* alpha-O₂Te [P4₁2₁2], Ca_{Te}, each chemical potential set to the energy per atom of the pure element: HSE06 hybrid DFT (remark: not checked against measurements) defect formation energy with EF halfway between the VBM and CBM -4.61 eV, stable charge state q at midgap EF -2 e, formation energy at the VBM for charge state 0 -2.81 eV, formation energy at the VBM for charge state -2 -0.42 eV
* CaF2 [Fm-3m], interstitial Cr, with the pure elements as reservoirs: r2SCAN with HSE06 band edges (remark: a lower state may be missing; an unsure finite-size correction; not checked against measurements) defect formation energy with EF halfway between the VBM and CBM 2.02 eV, stable charge state q at midgap EF 2 e
* InAl3As4 [P-43m], Ir on In's site, an ordered alloy, with the pure elements as reservoirs: rev-vdW-DF2 with HSE06 band edges (remark: not checked against measurements) defect formation energy with EF halfway between the VBM and CBM 2.40 eV, stable charge state q at midgap EF 0.00 e
* luzonite Ga3AlAs4 [P-43m], Nb on Ga's site, an ordered alloy, with the pure elements as reservoirs: r2SCAN with HSE06 band edges (remark: not checked against measurements) defect formation energy with EF halfway between the VBM and CBM 1.71 eV, stable charge state q at midgap EF 0.00 e
* tetragonal O₃PbTi [P4mm], Sr_{Ti}, each chemical potential set to the energy per atom of the pure element: r2SCAN with HSE06 band edges (remark: not converged with the cell's size; not checked against measurements) defect formation energy with EF halfway between the VBM and CBM 3.52 eV, stable charge state q at midgap EF -2 e
* Zn2SnO4 [P4122], Ru on Sn's site, with the pure elements as reservoirs: HSE06 hybrid DFT (remark: a hybrid suits this metal reservoir poorly; not checked against measurements) defect formation energy with EF halfway between the VBM and CBM 1.97 eV, stable charge state q at midgap EF 1 e, formation energy at the VBM for charge state +1 0.32 eV, formation energy at the VBM for charge state 0 2.04 eV, formation energy at the VBM for charge state -1 5.11 eV
* antiferroelectric O₃PbZr, Sc_{Zr}, each chemical potential set to the energy per atom of the pure element: rev-vdW-DF2 with HSE06 band edges (remark: not checked against measurements) defect formation energy with EF halfway between the VBM and CBM 0.55 eV, stable charge state q at midgap EF -1 e
* Ga7AlAs8 [F-43m], B on Ga's site, an ordered alloy, on the 4a site with 4 As neighbours at a mean 2.46 Å, with the pure elements as reservoirs: r2SCAN with HSE06 band edges (remark: not checked against measurements) defect formation energy with EF halfway between the VBM and CBM 1.73 eV, stable charge state q at midgap EF 0.00 e
* alpha-GeSe, Gd on Ge's site, with the pure elements as reservoirs: r2SCAN+rVV10 with HSE06 band edges (remark: not converged with the cell's size; the guest's 4f shell is frozen; not checked against measurements) defect formation energy with EF halfway between the VBM and CBM -3.81 eV, stable charge state q at midgap EF 1 e
* zinc-blende SeZn, Bi_{Se}, each chemical potential set to the energy per atom of the pure element: r2SCAN with HSE06 band edges (remark: not checked against measurements) defect formation energy with EF halfway between the VBM and CBM 3.32 eV, stable charge state q at midgap EF 0.00 e
* trigonal LiNbO₃, B_{Nb}, each chemical potential set to the energy per atom of the pure element: HSE06 hybrid DFT (remark: a hybrid suits this metal reservoir poorly; not checked against measurements) defect formation energy with EF halfway between the VBM and CBM 4.79 eV, stable charge state q at midgap EF -2 e, formation energy at the VBM for charge state +4 -0.60 eV, formation energy at the VBM for charge state +3 -0.07 eV, formation energy at the VBM for charge state -2 9.92 eV
* ordered In₀.₂₅Al₀.₇₅P [P4̄3m], Agᵢ, ordered alloy, chemical potentials referenced to the elemental phases: r2SCAN with HSE06 band edges (remark: a lower state may be missing; not checked against measurements) defect formation energy with EF halfway between the VBM and CBM 1.85 eV, stable charge state q at midgap EF 1 e